Crystal & Space group & Method & Formation energy from the elements [eV per atom] \\
\hline
Ti$_3$Ir$_2$Ga$_3$ & P$\bar{6}$2m & r2SCAN meta-GGA & -0.7 \\